Within r2SCAN meta-GGA, Ge on In's site in InAl3P4 (P-43m) (an ordered alloy) is found to have a Bader charge on Ge for defect charge state q = +1 of 0.79 e.
Within r2SCAN meta-GGA, a Ge-for-La substitution in rhombohedral lanthanum aluminum oxide is found to have a Bader charge on Ge for defect charge state q = +1 of 2.34 e and a Bader charge on Ge for defect charge state q = -1 of 1.32 e.